Compound; Space group; System; Method; Workfunction [eV]
monoclinic Pt4Ca3Si2(010) surface; C2/m; 4.2 Å slab; r2SCAN meta-GGA; 3.38
orthorhombic GaIn4Te5(010) surface; Immm; 12.3 Å slab; r2SCAN+SOC; 4.44
tetragonal Fe3RuTi4(110) surface; P4/mmm; 10.4 Å slab; HSE06 hybrid DFT; 4.59
RuMo2Nb3; -; (010)-oriented slab, ~14 Å slab cut parallel to the {110} planes of the cubic parent structure; rev-vdW-DF2; 4.64
Rh2NiAl4; R-3m; (0001) surface, 20.0 Å film; HISS; 4.37
Ir2AuZn3; P4/mmm; (101) surface, 11.6 Å film; DFT (PBEsol); 4.48
tetragonal Ga3Nb5(101) surface; I4/mcm; 6.8 Å slab; r2SCAN+SOC; 3.87
orthorhombic In3AgAu2YCa2(010) surface; Amm2; 13.5 Å slab; DFT (PBEsol); 3.23